Simulation summary

- CGeSi10 (P3m1), biaxially strained by -3% in the (0001) plane: r2SCAN ε⊥ (normal to the (0001) plane) 1.239 %
- B4HfTa (P6/mmm): HSE06 electronic density of states near the Fermi level (within about 0.2 eV) 0.176 states/eV per atom
- Al4Ga3InLa2 (Amm2), -0.8% [001] uniaxial strain: r2SCAN unit cell dimension a 6.210 angstrom, lattice parameter b 6.175 angstrom, unit-cell edge length c 11.09 angstrom, calculated density 5.544 g/cm^3, average nearest-neighbour interatomic distance 2.735 angstrom, shortest In nearest-neighbour distance 2.670 angstrom
- ZrNbCu2Si4 (P4mm): PBEsol elastic constant C33 236.6 GPa, elastic constant C44 131.0 GPa, polycrystalline Poisson's ratio ν (Hill average) 0.223, aggregate compressional wave velocity VP 7.063 km/s, transverse sound velocity vt of the polycrystalline aggregate 4.217 km/s, elastic-constant Debye temperature TD 570.9 K
- LaAuAl (Imm2): r2SCAN computed bandgap 0.00 eV
- AsAuCs2 (Cmcm), biaxially strained by -1.5% in the (001) plane: vdW-DF3-opt1 computed bandgap 0.81 eV
- zinc diphosphide (ZnP2) (P63/mmc): MACE-MPA-0 (machine-learned potential) elastic constant C44 1.71 GPa, polycrystalline Poisson's ratio ν (Hill average) 0.405
- BaCa2I6 (R-3m), on the lattice of BaPb2I6: r²SCAN+rVV10 frequency of the lowest Γ-point optical mode (negative values denote imaginary frequencies) 13.43 1/cm
- PdPtSe2 (Pmmm): r2SCAN E_form -0.37 eV/atom
- Au6In3Nb2Ta (Cmmm): PBEsol electronic density of states near the Fermi level (within about 0.4 eV) 0.443 states/eV per atom, VRH shear modulus G 35.59 GPa, VRH-averaged elastic modulus E 98.61 GPa, polycrystalline Poisson's ratio ν (Hill average) 0.385, aggregate compressional wave velocity VP 3.629 km/s, transverse sound velocity vt of the polycrystalline aggregate 1.568 km/s
- ordered Cd0.75Zn0.25Pt (I4/mmm): HSE12 electronic density of states near the Fermi level (within about 0.2 eV) 0.171 states/eV per atom
- BaGaPdSr (R3m): HSE06 electronic density of states near the Fermi level (within about 0.2 eV) 0.839 states/eV per atom, average Fermi velocity 3.951 10⁵ m/s
- Ag2Hf (P6/mmm): N12 E_form 0.04 eV/atom
- GaHf3Rh6Zn2 (Immm), pressurized to 15 GPa: r²SCAN+rVV10 computed bandgap 0.00 eV
- ZrIr2In (P4/mmm): HSE06 (remark: without LO-TO splitting) highest Γ-point phonon frequency 213 1/cm
- GdOSi (C2/m), +2% [11-20] uniaxial strain: r2SCAN magnetization M 0.00 μ_B/atom